First-principles data

| compound | symmetry | system | functional | average Bader charge of 3 In atoms 2.7 Å from the defect center [e] | average Bader charge of 3 P atoms 3.6 Å from the defect center [e] | average Bader charge of 5 P atoms 4.1 Å from the defect center [e] | average Bader charge of 5 In atoms 4.5 Å from the defect center [e] | average Bader charge of 3 P atoms 4.8 Å from the defect center [e] |
|---|---|---|---|---|---|---|---|---|
| zinc-blende InP | F-43m | O on P's site next to Sn on In's site, charge 0 | r²SCAN | 1.01 | -0.85 | -0.83 | 0.82 | -0.82 |